First-principles data

Within HSE, Pb substituting for Li in LiMnBO3 [P-6] (1 in 6) (remark: not the ground state; doubtful) is found to have a calculated largest spacing between adjacent energy levels near the Fermi level of 1.803 eV. Sc$_{2}$PdZn$_{5}$ [P2$_{1}$/m, no. 11] was studied in r²SCAN, where its cell length a equals 3.543 Å, its cell length b equals 9.034 Å and its cell length c equals 8.533 Å. Cd$_{7}$HgS$_{7}$Se [Cm, no. 8] was studied in RS-DDH, where its calculated largest spacing between adjacent energy levels near the Fermi level equals 1.994 eV and its calculated HOMO-LUMO gap equals 1.994 eV. Ni$_{2}$Cu$_{3}$Al$_{2}$In$_{3}$ [Cm, no. 8] was studied in r²SCAN, where its density of states N(E) averaged over approximately E$_{F}$ ± 0.4 eV equals 0.307 states/eV per atom and its energy relative to the composition-weighted average of Ni$_{2}$Cu$_{3}$Al$_{5}$ and Ni$_{2}$Cu$_{3}$In$_{5}$ in their Cm forms equals 29.19 meV atom⁻¹.